Simulation summary

formula; theory; remark; Cahill–Pohl κ_min at room temperature [W/m-K]; κ_min (Cahill-Pohl, high-T limit) [W/m-K]; P-wave velocity VP [km/s]; S-wave velocity [km/s]
glassy 81TiO2·19Nb2O5; r²SCAN+rVV10; a learned potential made the glass; 1.1; 1.3; 5.82; 3.13
glassy 33.3La2O3·53.3HfO2·13.3PbO; r²SCAN+rVV10; a learned potential made the glass; 0.71; 0.76; 4.17; 2.13